Within CCSD(T)//ωB97X-D3(BJ), e + Co(CO)(NO)(OH2) → NO + Co(CO)(OH2)+ + 2e (dissociative ionization, gas phase) (remark: not checked against measurements; a large triples correction) is found to have a thermochemical threshold energy at 0 K of 8.03 eV.

Within B2GP-PLYP-D3(BJ)//ωB97X-D3(BJ), the gas-phase dissociative ionization e⁻ + SiHBrI2 → SiBrI2⁺ + H + 2 e⁻ (remark: not checked against measurements) is found to have a thermochemical threshold energy at 0 K of 10.76 eV.

Within r²SCAN-D4//ωB97X-D3(BJ), the gas-phase dissociative electron attachment e⁻ + Mo(NtBu)Me → MoMe + NtBu⁻ (remark: not checked against measurements) is found to have a thermochemical threshold energy at 0 K of 3.76 eV.

the gas-phase dissociative ionization e⁻ + MoCl5(NHMe) → MoCl5⁺ + NHMe + 2 e⁻ was studied in ωB97M-V//ωB97X-D3(BJ) (remark: not checked against measurements), where its thermochemical threshold energy at 0 K equals 10.67 eV.